Calculated properties

Crystal	Symmetry	Method	Result
Fe3 Ga2	R-3m	r²SCAN	ρ_calc 7.44 g cm⁻³; energy relative to competing phases 64 meV atom⁻¹; cohesive energy E_c 3.99 eV atom⁻¹; density of states at the Fermi energy 0.48 per eV per atom
geikielite (MgTiO3)	-	AFQMC on cohesion (with the RPA's size correction)	AFQMC cohesive energy 6.10 eV atom⁻¹; ratio of the correlation contribution to the total cohesive energy 38 %